Computed values

We ran PBEsol on a (100)-oriented SnIn₂₂ZnO₃₂ surface (P-42m) and found that its surface energy is 0.61 J/m2.
We ran r2SCAN on a (103)-oriented BeMgSe₂ surface (I-42d) and found that its surface energy is 0.66 J/m2.